DFT results

With r2SCAN shifted to the HSE06 gap, we obtain for Cd2CsF6K (space group P4/mmm) a refractive index at long wavelengths of 1.52, an electronic permittivity of 2.30, a refractive index at 589 nm of 1.53, a birefringence at long wavelengths of 0.000, a birefringence at 589 nm of 0.000 and a Abbe number of 73.
With r2SCAN shifted to the HSE06 gap, we obtain for F4Fr2Pb (space group I4/mmm) a refractive index at long wavelengths of 1.66, an electronic permittivity of 2.77, a refractive index at 589 nm of 1.69, a birefringence at long wavelengths of 0.005, a birefringence at 589 nm of 0.009 and a Abbe number of 34.
Calculations on CdS3Zn2 (space group Cc) with r2SCAN shifted to the HSE06 gap yield a refractive index at long wavelengths of 2.29, an electronic permittivity of 5.26, a refractive index at 589 nm of 2.40, a birefringence at long wavelengths of 0.011, a birefringence at 589 nm of 0.014 and a Abbe number of 14.
With r2SCAN+rVV10 shifted to the HSE06 gap, we obtain for Br2FPu (space group P6_3/mmc) a refractive index at long wavelengths of 1.87, an electronic permittivity of 3.51, a refractive index at 589 nm of 1.92, a birefringence at long wavelengths of 0.028, a birefringence at 589 nm of 0.046 and a Abbe number of 22.